First-principles data

Crystal & Case & Theory & Isotropic ¹³C hyperfine coupling a [MHz] & Axial ¹³C hyperfine coupling b (A∥ = a + 2b) [MHz] & Net spin on the atom (in its Voronoi cell) [electrons] \\
\hline
diamond (C) & Be-vacancy complex (V_C–Be_C), charge -2, spin 1, about C3v symmetry, nucleus: C with 4 C at 1.51 to 1.55 Å, 1.51 Å from the atom with the most spin, mean of 6 alike & PBEsol on HSE06 geometries & -4.76 & 1.00 & 0.008 \\